DFT results

## ZrCo2SiB (space group I4mm)
DFT-r2SCAN results
N(E_F): 0.49 per eV per atom

## Y2NiZn5 (space group Cmcm)
DFT-r2SCAN results
N(E_F): 0.47 per eV per atom

## Hf4InC2Bi (space group P-6m2)
DFT-r2SCAN results
N(E_F): 0.24 per eV per atom

## TbZn12 (space group I4/mmm)
DFT-r2SCAN results
N(E_F): 0.18 per eV per atom